DFT results

La2Ni2Ag3 (space group C2/m) by DFT-r2SCAN → La 5d PDOS at E$_F$ (states/eV/La atom) 0.60, La 4f PDOS at E$_F$ (states/eV/La atom) 0.068, Ni 3d PDOS at E$_F$ (states/eV/Ni atom) 0.41, Ag 4d PDOS at E$_F$ (states/eV/Ag atom) 0.032
Na2CdGeS4 (space group I-4) by r2SCAN+rVV10 → electron eff. mass (ab plane) 0.33 m_e, electron effective mass along the c axis 0.34 m_e
Tl$_2$MnTi$_2$S$_6$ (space group No. 12) by DFT-r2SCAN → CBM effective mass 1.20 m_e
PtZn$_2$Al$_6$ (space group No. 71) by DFT-r2SCAN → maximum ρλ over the transport axes 18.0 ×10⁻¹⁶ Ω m²
Tl3La3HfS8 (space group R-3m) by r2SCAN+rVV10 → DOS effective mass m$_d$* of the conduction band 0.87 m_e, effective density of states for electrons at T = 300 K 2e+19 cm⁻³, ΔE to next CB 0.61 eV, hole mass 0.54 m_e, hole DOS mass m$_{dh}$ 0.60 m_e, effective density of states at the valence band edge at 300 K 1.2e+19 cm⁻³
Mg$_2$Ni$_6$C (space group No. 123) by DFT-r2SCAN → electron occupation of the 3d subshell per nickel atom 8.9, DOS-weighted average of E − E$_F$ over occupied Ni 3d states -1.95 eV, electron occupation of the 2p subshell per carbon atom 3.6, DOS-weighted average of E − E$_F$ over occupied C 2p states -6.00 eV
Cs$_2$KCeCl$_6$ (space group No. 225) by r2SCAN+U → valence-band separation E$_{v1}$ − E$_{v2}$ within the VBM spin channel 2.41 eV, E$_{VBM}$ − E$_{VBM}$(opposite spin) 2.42 eV
Y$_4$CNS$_2$ (space group No. 164) by DFT-r2SCAN → real part of the dielectric constant at a wavelength of 633 nm 7.8, absorptive part ε$_2$ of the complex permittivity for 633 nm light 4.5